DFT results

The (101) surface of UNiSb2 [P4/nmm] (7.7 Å film) was studied in r²SCAN, where its net spin moment equals 0.64 Bohr magnetons per atom.
Within PBEsol, FePtCo2Mn8 [Pm] (remark: doubtful) is found to have a net spin moment of 0.01 Bohr magnetons per atom.
The (100) surface of CoNi2Cu [I4/mmm] (7.0 Å film) was studied in mTASK, where its net spin moment equals 0.85 Bohr magnetons per atom.
Co3Si (110) [Cmcm] (t_film = 14.2 Å) was studied in r2SCAN+rVV10, where its net spin moment equals 0.92 Bohr magnetons per atom.
The (11-20) surface of Co3Ag2Cu2 [R3m] (5.2 Å film) was studied in r²SCAN, where its net spin moment equals 0.84 Bohr magnetons per atom.
Within PBEsol, a thin (11-20)-oriented layer of NiCuAl3 (thickness ~8 Å, Co replacing the outermost Al atoms) is found to have a net spin moment of 0.11 Bohr magnetons per atom.
Within PBEsol, TiRh2Fe [C2/m] is found to have a net spin moment of 0.55 Bohr magnetons per atom.
Within r²SCAN, WCo3 [Pmmn] is found to have a net spin moment of 0.47 Bohr magnetons per atom.
NpOs2Si2 [I4/mmm] was studied in HSE06, where its net spin moment equals 0.75 Bohr magnetons per atom.
Within PBEsol, Mn2FeRuNi2Ga2 [P-4m2] is found to have a net spin moment of 1.00 Bohr magnetons per atom.
Within r²SCAN, a thin (110)-oriented layer of Mn2FeGa (thickness ~8 Å, Al replacing the outermost Ga atoms) is found to have a net spin moment of 1.91 Bohr magnetons per atom.
A thin (110)-oriented layer of NiCu4 (slab thickness ca. 8 Å, Miller indices {210} in the underlying cubic lattice, Co substitution at the outermost Cu positions) was studied in r²SCAN, where its net spin moment equals 0.51 Bohr magnetons per atom.
A 2D sheet of Cr3CoTe8 [C2/m] (layer number N = 1) was studied in r²SCAN, where its net spin moment equals 0.67 Bohr magnetons per atom.
A thin (110)-oriented layer of GdPdBi (thickness ~12 Å, Y replacing the outermost Gd atoms) was studied in r²SCAN, where its net spin moment equals 1.40 Bohr magnetons per atom.
PbFe2SnO6 (010) [Pmn21] (t_film = 11.0 Å) was studied in PBEsol (remark: not the ground state), where its net spin moment equals 0.69 Bohr magnetons per atom.
double perovskite La2NiRuO6 (010) (t_film = 8.5 Å) was studied in r2SCAN+rVV10, where its net spin moment equals 0.40 Bohr magnetons per atom.